First-principles data

HSE06+D3(BJ) predicts that C13H9NSe (space group P212121) (at 1 GPa) has a wavenumber of the lowest-lying optical phonon at the Brillouin zone centre (negative if imaginary) of 23.63 1/cm.
MACE-MPA-0 (machine-learned potential) gives LaO3 (lanthanum oxide) (space group Cmcm) a wavenumber of the lowest-lying optical phonon at the Brillouin zone centre (negative if imaginary) of -131.6 1/cm.